## NiTaHf2 in P4/mmm, No. 123
r2SCAN+rVV10 results
calculated band gap: 0.0 eV

## Bi2HgSn2 in P4/mbm, No. 127
HSE06 results
calculated band gap: 0.0 eV

## Sr2CaAu in Pnma, (110) surface, 9.4 Å film
r2SCAN+D3(BJ) results
calculated band gap: 0.0 eV

## zircon-type CrNdO4, (110) surface plane, film thickness 5.1 Å
HSE06 results
remark: doubtful
calculated band gap: 2.3 eV

## Pb3MgS4 in R-3m, No. 166, (11-20) surface plane, film thickness 6.1 Å
HISS results
calculated band gap: 1.0 eV

## ZnCu2RuY4 in R-3m, No. 166, (11-20) surface plane, film thickness 12.2 Å
HSE06 results
calculated band gap: 0.0 eV

## ZnCd5Te6 in P31m, No. 157
PBEsol results
calculated band gap: 0.7 eV

## CuGdO2, (11-20) slab, thickness t ≈ 7 Å (ordered-cell indices)
HSE06 results
calculated band gap: 3.3 eV

## MoWSSe3 in Pm, No. 6
HSE06+D3 results
calculated band gap: 1.5 eV

## BeZnS2 in Pmn21, (010) surface, 14.5 Å film
HSE06 results
calculated band gap: 3.9 eV

## In3Rh2Ir in Cmmm, No. 65, (010) surface plane, film thickness 6.6 Å
HSE06 results
calculated band gap: 0.0 eV

## NbP2 in C2/m, No. 12
HSE06 results
calculated band gap: 0.0 eV

## AgPrSb2 in P4/nmm, No. 129, (100) surface plane, film thickness 4.3 Å
MS-PBEl results
calculated band gap: 0.0 eV

## diamond cubic Si in Fd-3m, No. 227, (311) surface plane, hydrogen-terminated film, 13.1 Å thick
HISS results
calculated band gap: 1.9 eV
observed: bulk Si (cubic, Fd-3m): band gap = 1.11 eV

## In4AuRh in P4/mmm, No. 123
HSEsol results
calculated band gap: 0.0 eV

## NbOBr2 in C2, No. 5
HISS results
calculated band gap: 2.3 eV

## MoReS2Te2 in Imm2
LDA results
calculated band gap: 0.0 eV

## Bi2SrBaLi2 in C2/m, No. 12
LC-ωPBE results
calculated band gap: 4.9 eV

## RhRb3H6 in Fm-3m, No. 225
r²SCAN results
calculated band gap: 3.4 eV

## Al2Pd4Mg3 in P-3m1, No. 164
HSE03 results
calculated band gap: 0.0 eV

## V2TiO5 in Cmcm, (001) surface, 9.7 Å film
HSE06 results
calculated band gap: 1.9 eV

## GaIn2Zr in I4/mmm, No. 139, (100) surface plane, film thickness 6.1 Å
HSE06 results
calculated band gap: 0.0 eV

## AgNiSe3 in C2/m, No. 12, (010) surface plane, film thickness 17.3 Å
HSE06 results
calculated band gap: 0.0 eV

## In2Zr6N in Fm-3m, No. 225
PBEsol results
calculated band gap: 0.0 eV